| formula | theory | calculated smallest direct gap [eV] |
|---|---|---|
| Ruddlesden-Popper Ba2ZrO4 | HSE06 hybrid DFT | 4.820 |